Calculated properties

[PBEsol] SrPbSnTiO6 [I-4] (remark: doubtful: it includes the strain energy of another functional's geometry): energy of formation = -2.49 eV per atom